| Crystal | Symmetry | System | Functional | Result |
|---|---|---|---|---|
| Sc3SiC | #221 | In_Si, 25% In substitution | DFT (PBEsol) | density of states within about 0.4 eV of the Fermi level 0.360 states/eV per atom |
| Ti-Cu-Ag-Al compound Ti3Cu2AgAl9 | #146 | - | OFR2 | density of states within about 0.4 eV of the Fermi level 0.584 states/eV per atom |
| blue gold (AuIn2) | - | Ru_In, 6.25% Ru substitution | r2SCAN+rVV10 | density of states within about 0.4 eV of the Fermi level 0.417 states/eV per atom |
| Nb-W-Ir compound NbWIr2 | #47 | V_Nb (q = 0), cell size N_atoms = 32 | hybrid DFT (HSE06) | density of states within about 0.4 eV of the Fermi level 0.598 states/eV per atom |
| Nb2Mo6CN7 | #156 | - | rev-vdW-DF2 | density of states within about 0.4 eV of the Fermi level 0.321 states/eV per atom |
| NiSi (nickel silicide) | #59 | Mo_Ni, site fraction 1/16 | DFT-LDA | density of states within about 0.4 eV of the Fermi level 0.267 states/eV per atom |
| Sc-Fe-Ga compound ScFe4Ga | #216 | Cu_Fe, site fraction 1/16 | DFT (PBEsol) | density of states within about 0.4 eV of the Fermi level 0.850 states/eV per atom; spin polarisation near the Fermi level -14.51 %; net spin moment of the cell 22.96 μB; largest spin moment on one atom 1.732 μB |
| A15 V3Sn | Pm-3n | Rh substituting for Sn, 12.5% Rh | SCAN+rVV10 | density of states within about 0.4 eV of the Fermi level 1.153 states/eV per atom |
| Ti-Fe-Pt compound TiFePt14 | #123 | - | DFT (r2SCAN) | density of states within about 0.4 eV of the Fermi level 0.941 states/eV per atom; spin polarisation near the Fermi level -2.55 %; largest spin moment on one atom 3.577 μB |
| WCrB2 (tungsten chromium boride) | #109 | (110) surface, 6.4 Å thick film | HISS | density of states within about 0.4 eV of the Fermi level 0.301 states/eV per atom |
| ordered Sc3In0.5Ga0.5 | #123 | Si_Ga, site fraction 1/4 | DFT (PBEsol) | density of states within about 0.4 eV of the Fermi level 1.348 states/eV per atom |
| Ag-Cu-Ni-Sn compound Ag2Cu3NiSn2 | #6 | V_Ni (q = 0), cell size N_atoms = 32 | DFT (PBEsol) | density of states within about 0.4 eV of the Fermi level 0.360 states/eV per atom |
| VSi2 | I4/mmm | Pb substituting for Si, 1 in 18 | hybrid DFT (HSE06) | density of states within about 0.4 eV of the Fermi level 0.321 states/eV per atom |
| Zr-Ti-Pt compound Zr3Ti2Pt3 | #193 | Ti_i (q = 0), cell size N_atoms = 32 | HISS | density of states within about 0.4 eV of the Fermi level 0.630 states/eV per atom |
| InHfZr4N4 | Cm | - | BEEF-vdW | density of states within about 0.4 eV of the Fermi level 0.547 states/eV per atom; energy of mixing from InHf5N4 and InZr5N4 in the C2/m structure -5.888 meV/atom |
| La2Pd6BSn | C2/m | neutral Kr interstitial, 30-atom cell | hybrid DFT (HSE06) | density of states within about 0.4 eV of the Fermi level 0.358 states/eV per atom |